According to r2SCAN on r2SCAN+rVV10 geometries, intact adsorbed MoO2Cl2 on Pd(111) (clean surface) (surface coverage 0.95 nm⁻²) (remark: at best metastable, as a reacted form is lower) has a work function (WF) of the surface with the adsorbed species of 5.81 eV. According to r2SCAN on r2SCAN+rVV10 geometries, intact adsorbed Hf(NEtMe)4 on bare NiSi (010) substrate (Pnma axes, b < a, c) (surface coverage 0.44 nm⁻²) (remark: the thin slab distorts; the surface is metastable, as it has a lower form) has a work function (WF) of the surface with the adsorbed species of 3.39 eV.